Calculated properties

- LaRhF6 (R-3): HSE06 computed energy gap 4.50 eV
- Sr2CaScSe4 (P2/m): HSE06 computed energy gap 0.00 eV